Computed values

formula	system	theory	remark	result
Si3H8* + Cl* → SiH3SiH2SiH2* + HCl* on Co/Si-terminated CoSi(100) with 8.5 Cl·nm⁻² preadsorbed	1.17 nm² cell	harmonic transition-state theory on optB88-vdW//rev-vdW-DF2	the same calculation in rev-vdW-DF2 missed its lab check on clean surfaces' barriers; the surface itself rearranges; it may split as it lands; the layer rearranges into a higher form than its reference, and a lower one may exist; the barrier may be too high, as the path starts above the reactants' lowest state	common logarithm of the rate constant of the forward reaction in s⁻¹ per site, at 200 °C and unit coverages -12.1; common logarithm of the rate constant of the forward reaction in s⁻¹ per site, at 300 °C and unit coverages -8.0; common logarithm of the rate constant of the forward reaction in s⁻¹ per site, at 400 °C and unit coverages -5.2
bare GaAs(110)	reaction MeOH → OMe* + H* (dissociative adsorption), 1.35 nm² cell	transition-state theory on HSE06-D3(BJ)//r2SCAN+rVV10	r2SCAN+rVV10 missed its lab check on barriers	common logarithm of the barrier-crossing frequency per free site, in s⁻¹, from the gas at 1 Torr and 200 °C -4.1; common logarithm of the barrier-crossing frequency per free site, in s⁻¹, from the gas at 1 Torr and 300 °C -3.1; common logarithm of the barrier-crossing frequency per free site, in s⁻¹, from the gas at 1 Torr and 400 °C -2.4; log10[k(100 °C)/s⁻¹], starting from the adsorbed state -6.9; log10[k(200 °C)/s⁻¹], starting from the adsorbed state -2.8; log10[k(300 °C)/s⁻¹], starting from the adsorbed state -0.1